Formula & Space group & System & Method & Remark & Result \\
\hline
m-HfO2 & - & Ir_{Hf} defect, total magnetization (μB): 1 for q = 0, 0 for q = -1 & HISS & such values missed their lab check & Eem for electron capture at q = 0 (vertical, if radiative) 2.55 eV; vertical photoionisation energy for electron release from charge state -1 4.38 eV \\
beta-Ga2O3 & C2/m & vacancy of O next to interstitial H, on the O site with 3 Ga neighbours at a mean 1.91 Å, net spin 1 μB at charge +2 and 0 μB at charge +1, in a metastable form at charge +1 & DFT-HSE06 & one charge is never the lowest (negative U); the pair isn't bound at some charges; the host also self-traps holes; such energies were too low in their lab check & vertical emission energy for radiative hole capture at charge state +1 0.86 eV; vertical photoionisation energy for hole release from charge state +2 3.40 eV \\
diamond cubic Si & Fd-3m, cubic & H_{i}-Au_{Si} complex, total magnetization (μB): 1 for q = +1, 2 for q = 0 & HISS & the spin is unsure; such values missed their lab check & Eem for electron capture at q = +1 (vertical, if radiative) 1.01 eV; vertical photoionisation energy for electron release from charge state 0 1.23 eV; vertical emission energy for radiative hole capture at charge state 0 0.19 eV; vertical photoionisation energy for hole release from charge state +1 0.41 eV \\
4H-SiC & - & Ga_{Si} defect, Si(h) site, total magnetization 1 μ_B (q = 0) and 0 μ_B (q = -1) & HISS & such values missed their lab check & Eem for electron capture at q = 0 (vertical, if radiative) 2.76 eV; vertical photoionisation energy for electron release from charge state -1 3.62 eV; vertical emission energy for radiative hole capture at charge state -1 0.07 eV; vertical photoionisation energy for hole release from charge state 0 0.92 eV \\
α-Al2O3 & - & Sb_{Al} defect, total magnetization (μB): 1 for q = +1, 0 for q = 0 & DD-r2SCAN & one charge is never the lowest (negative U); such values missed their lab check & Eem for electron capture at q = +1 (vertical, if radiative) 3.20 eV; vertical photoionisation energy for electron release from charge state 0 6.43 eV; vertical emission energy for radiative hole capture at charge state 0 3.72 eV; vertical photoionisation energy for hole release from charge state +1 6.95 eV \\
InGaZnO4 & P2/m, monoclinic & H_{i}-F_{i} complex, cation-ordered structure, total magnetic moment 2 μB for q = +2 and 1 μB for q = +1 & DFT-HSE06 & the same atoms are lower as another defect; such energies were too low in their lab check & Eem for electron capture at q = +2 (vertical, if radiative) 1.78 eV; vertical photoionisation energy for hole release from charge state +2 1.24 eV \\
wurtzite GaN & - & Rh_{Ga} defect, total magnetization (μB): 1 for q = +1, 2 for q = 0 & DD-r2SCAN & such values missed their lab check & Eem for electron capture at q = +1 (vertical, if radiative) 1.47 eV; vertical photoionisation energy for electron release from charge state 0 2.70 eV; vertical emission energy for radiative hole capture at charge state 0 0.99 eV; vertical photoionisation energy for hole release from charge state +1 2.22 eV \\
beta-Si3N4 & - & Sb_{N} defect, at the N site with 3 Si neighbors (average distance 1.74 Å), spin moment 0 μB in the +2 charge state and 1 μB in the +1 charge state, with the +2 charge state in a metastable structure & HISS & it has rearranged away from the named sites; one charge is never the lowest (negative U); such values missed their lab check & Eem for electron capture at q = +2 (vertical, if radiative) 2.97 eV; vertical photoionisation energy for electron release from charge state +1 5.61 eV; vertical emission energy for radiative hole capture at charge state +1 1.01 eV; vertical photoionisation energy for hole release from charge state +2 3.65 eV \\
α-quartz SiO2 & P3221 & Os on Si's site, net spin 1 μB at charge +1 and 0 μB at charge 0 & DFT-r2SCAN & the spin is unsure; such energies were too low in their lab check & Eem for electron capture at q = +1 (vertical, if radiative) 2.98 eV; vertical photoionisation energy for electron release from charge state 0 5.13 eV; vertical emission energy for radiative hole capture at charge state 0 1.48 eV; vertical photoionisation energy for hole release from charge state +1 3.63 eV \\
baddeleyite (ZrO2) & - & Ru_{Zr} defect, total magnetization (μB): 2 for q = 0, 1 for q = -1 & HISS & such values missed their lab check & Eem for electron capture at q = 0 (vertical, if radiative) 2.03 eV; vertical photoionisation energy for electron release from charge state -1 3.92 eV \\